PBEsol predicts that La4Pt3Ni (space group Pmm2, no. 25) has a density of states within about 0.4 eV of the Fermi level of 0.736 states/eV per atom.